DFT results

r2SCAN+rVV10 gives a neutral Ni monovacancy (V<sub>Ni</sub>) (site 1 of 3) in IrCo<sub>2</sub>Ni<sub>3</sub>Si<sub>6</sub> (iridium cobalt nickel silicide) (space group Pmm2) (48-atom cell) a density of states within about 0.4 eV of the Fermi energy of 0.257 states/eV per atom, an electron spin polarization in an energy window around E<sub>F</sub> of -20.90 %, a total spin magnetic moment of the cell of 4.537 μ_B and a highest spin moment of any atom of 0.737 μ_B. r2SCAN+rVV10 gives L12 VPd<sub>3</sub> a magnetic moment per atom of 0.3 Bohr magnetons per atom. BEEF-vdW gives the (001) surface of Y6CoCu5 (space group Immm) (21.6 Å film) a density of states within about 0.2 eV of the Fermi energy of 0.819 states/eV per atom. r2SCAN+rVV10 gives Sc<sub>2</sub>N (scandium nitride) (space group I4<sub>1</sub>/amd) a theoretical bandgap of 0.0 eV.